We ran HSE06@PBE on the (001) surface of Al4GeO8 (C2/m) (15.1 Å film) and found that its CBM depth below vacuum is 3.94 eV.

We ran HSE06 hybrid DFT on a sheet of BiSbSe₃ (R3m) (3L) (remark: doubtful) and found that its CBM depth below vacuum is 5.14 eV.

We ran DFT-LDA on a sheet of CuSb₄AlTe₈ (C2/m) (1-layer slab) and found that its CBM depth below vacuum is 4.69 eV.

We ran PBE+D4 on the (112̄0) surface plane of AlGaN₂ (R3m) (6.3 Å thick) and found that its CBM depth below vacuum is 3.67 eV.

We ran DFT (PBE) on the (100) surface plane of SnZnO₃ (C2/m) (19.0 Å thick) and found that its CBM depth below vacuum is 5.55 eV.

We ran DFT (PBE) on the (010) surface plane of GaIn₄Sb₅ (Cm) (7.0 Å thick) and found that its CBM depth below vacuum is 4.31 eV.

When a (100) film of ZrO₂ (≈8-Å-thick layer) is calculated with RPBE, the CBM depth below vacuum is 3.47 eV.

We ran LAK on the (001) surface of monoclinic HfO2 (P21/c) (10.3 Å film) and found that its CBM depth below vacuum is 3.29 eV. In experiments on HfO2 (phase not stated), the electron affinity is 2.5 eV.

We ran DFT (PBEsol) on the (001) surface plane of Ge₂Si₃ (C2/m) (16.0 Å thick hydrogen-passivated film) and found that its CBM depth below vacuum is 3.83 eV.

We ran r2SCAN+D3(BJ) on a sheet of Sn₂GeSe₆ (C2/m) (1-layer slab) and found that its CBM depth below vacuum is 5.46 eV.

When the (010) surface plane of Pb₅S₄Se (C2/m) (8.6 Å thick) is calculated with DFT (PBE), the CBM depth below vacuum is 3.34 eV.

When the (100) surface plane of rutile GeO₂ (P4₂/mnm) (11.2 Å thick) is calculated with WC, the CBM depth below vacuum is 6.61 eV.

When the (112̄0) surface plane of InBPAs (P3m1) (7.4 Å thick) is calculated with vdW-DF-C09, the CBM depth below vacuum is 4.13 eV.

We ran DFT-LDA on the (11-20) surface of Pb2SeTe (R-3m) (8.9 Å film) and found that its CBM depth below vacuum is 4.02 eV.

We ran DFT (PBEsol) on the (100) surface plane of In₂Sc₃N₅ (C2/m) (9.3 Å thick) and found that its CBM depth below vacuum is 3.56 eV.

We ran DFT (PBEsol) on a sheet of BiAgCl₄ and found that its CBM depth below vacuum is 4.61 eV.

When the (112̄0) surface plane of AlGaInAs₃ (P3m1) (4.2 Å thick) is calculated with DFT (PBE), the CBM depth below vacuum is 3.59 eV.

When the (110) surface plane of rocksalt LiCl (Fm3̄m) (19.7 Å thick) is calculated with DFT (PBEsol), the CBM depth below vacuum is 1.47 eV.

We ran r2SCAN meta-GGA on the (100) surface of theta-Al2O3 (C2/m) (22.9 Å film) and found that its CBM depth below vacuum is 1.96 eV. Experiment gives Al2O3 (phase not stated) an electron affinity of 1.92 eV.

We ran r2SCAN+D3(BJ) on a sheet of BiSbSe₂Te (R3m) (1-layer slab) (remark: doubtful) and found that its CBM depth below vacuum is 4.19 eV.

When the (001) surface plane of anticotunnite Na₂S (16.6 Å thick) is calculated with PBE+D4, the CBM depth below vacuum is 2.00 eV.

We ran HSE06@PBE on a sheet of orthorhombic SiP (Cmc21) (2 layers) and found that its CBM depth below vacuum is 3.68 eV.

We ran PW91 on the (112̄0) surface plane of TaLi₂SbO₆ (R3̄) (10.4 Å thick) and found that its CBM depth below vacuum is 4.96 eV.

We ran DFT (PBEsol) on the (112̄0) surface plane of Ca₂SeTe (R3m) (7.1 Å thick) and found that its CBM depth below vacuum is 2.71 eV.